Computed values

When vanadium pentoxide (V2O5) (C2/m, No. 12) (element: O) is calculated with r2SCAN, with a core hole, the mean O 1s binding energy with a core hole is 528.55 eV and the range of the O 1s binding energies over the sites is 1.08 eV.